First-principles data

Within HISS + one-dimensional multiphonon theory with HSE06 coupling, a vacancy of In in zinc-blende InP (F-43m) (net spin 1 μB at charge -2 and 0 μB at charge -3) (remark: from an extrapolated curve; other routes probably dominate; such values missed their lab check badly, and real capture can be far faster) is found to have a direct multiphonon capture cross-section at 300 K (hole capture at charge -3) of 6.1e-22 cm².